Q: What does r2SCAN+rVV10 give for monoclinic LiAl(NH₂)₄ (lithium tetraamidoaluminate) (P2₁/c)?
A: The hole density of states mass is 9.9 m_e, the effective density of valence states at 300 K is 7.8e+20 per cm³ and the distance to the next valence band is 0.00 eV.

Task: estimate the HSE06 hybrid DFT result for rhombohedral Cs1 F6 La1 Tl2 (R3).
Answer: theoretical band gap 5.5 eV

Task: estimate the r2SCAN meta-GGA result for Hf5Zr2N2 (C2/m).
Answer: elastic constant (C11) 213 GPa, elastic constant (C12) 119 GPa, elastic constant (C13) 91.8 GPa, elastic constant (C22) 237 GPa, elastic constant (C23) 109 GPa and elastic constant (C33) 202 GPa

Task: estimate the r2SCAN meta-GGA result for orthorhombic Ca3 Ga1 In1 (Cmcm).
Answer: states at the Fermi level per eV per atom of its element (Ca 3d) 0.29, states at the Fermi level per eV per atom of its element (In 5s) 0.033, states at the Fermi level per eV per atom of its element (In 5p) 0.44, states at the Fermi level per eV per atom of its element (Ga 4s) 0.043 and states at the Fermi level per eV per atom of its element (Ga 4p) 0.42